Simulation summary

According to PBEsol, a neutral Cd vacancy in CdAlInTe4 (I-4) (35-atom cell) has a maximum site-projected spin moment of 0.000 μ_B.
According to PBEsol, a Fe(Ga) center in GaAs (gallium monoarsenide) (I-4m2) (+3% biaxial strain in the (001) plane, 1/16 doping) has a cell length a of 4.127 angstrom, a ⟨d_NN⟩ (dopant site, 4-fold coordination) of 2.393 angstrom and a relative change in volume per atom of -0.708 %.
According to MACE-MPA-0 (machine-learned potential), a C(N) center (next to 3 Si) in ordered Ge1.5Si1.5N4 (R3) (1-in-16 replacement) has a substitution energy of 2.25 eV.
At the WC level, a F(O) center (next to 2 Ge) in GeSiN2O (Cm) (1-in-6 replacement) shows a maximum site-projected spin moment of 0.162 μ_B.